barium nickel fluoride (BaNiF6) in R-3m, No. 166, (11-20) slab, 3.7 Å thin film / PBEsol / surface energy: 0.25 J/m²
Zr5NbC6 in C2/m, N substituting for C (site 2 of 2), 1 in 18 / r²SCAN / lattice constant a: 5.710 Å / lattice constant b: 9.890 Å / lattice constant c: 5.714 Å / mean distance from the doped site to its 6 nearest neighbours: 2.340 Å / change in volume per atom: -0.343 %